Simulation summary

Task: estimate the PBEsol result for orthorhombic N1 Sc3 Zn1 [Cmcm].
Answer: θ_D from elastic constants 462.7 K

Task: estimate the PBEsol result for orthorhombic Mo3 Ta3 V2 [Immm].
Answer: θ_D from elastic constants 354.2 K

Q: What does PET-OMat-S+D3(BJ) (machine-learned potential) give for monoclinic Ag1 Ba1 Sc1 Se3 [P2_1/m]?
A: The θ_D from elastic constants is 228.2 K.

Q: What does rev-vdW-DF2 give for monoclinic Ag2 Ba2 Ca3 [C2/m] (remark: doubtful: it relaxed to a cell whose proportions differ from the given one's by over 8%)?
A: The θ_D from elastic constants is 147.8 K.

Task: estimate the PET-OMAD-S+D3(BJ) (machine-learned potential) result for orthorhombic Au2 S2 Sn1 Te1 [Cmc2_1] (remark: doubtful: it relaxed to a cell whose proportions differ from the given one's by over 8%).
Answer: θ_D from elastic constants 126.2 K

Task: estimate the PBEsol result for rhombohedral Au1 Pt2 Ru1 [R-3m].
Answer: θ_D from elastic constants 279.3 K

Q: What does r2SCAN give for tetragonal Ge1 Hg1 Mg1 P4 Pb1 [I-4]?
A: The θ_D from elastic constants is 275.3 K.

Q: What does PET-MAD-S 1.6 (machine-learned potential) give for Zn2AgF5 [Cmcm]?
A: The θ_D from elastic constants is 276.1 K.